The reaction AlCl2* → AlCl* + Cl* (decomposition of an adsorbed fragment; the group's Cl moves to a surface Ge atom that is bonded to its site, and its Al atom bonds to a surface Ge atom that is two bonds from its site) at neighbouring atoms of two dimers in one row (Ge-AlCl2 and Ge-Cl) on Ge(001) 2×1 surface without co-adsorbates (2.56 nm² cell) was studied in r2SCAN+rVV10 (remark: a state with two lone dangling bonds may have a lower, spin-polarized form; the surface rearranged as it relaxed), where its length of the newly formed Cl-Ge bond in the product equals 2.19 Å and its length of the newly formed Al-Ge bond in the product equals 2.48 Å.